GGA-PBEsol predicts that neutral indium on the boron site in BInP<sub>2</sub> (P3m1, no. 156) (vs. pure elements, 36 atoms/cell) has an energy of formation of -0.87 eV.
GGA-PBE predicts that the (1 1 0) cubic InN surface (3.6 Å thick film) has an avg. NN distance r<sub>NN</sub> of 2.071 angstrom, a vertical distance between the film's topmost and bottommost nuclei of 1.823 angstrom and a shortest nearest-neighbor distance of 2.071 angstrom.
SevenNet-0 (machine-learned potential) predicts that the (010) surface of α-V2O5 (Pmmn) (17.3 Å film) has a γ<sub>surf</sub> of 0.55 J/m2.
GGA-PBEsol gives the (1 0 0) AgCuRu surface (I4mm, no. 107) (5.2 Å thick film) a vacuum work function of 4.60 eV.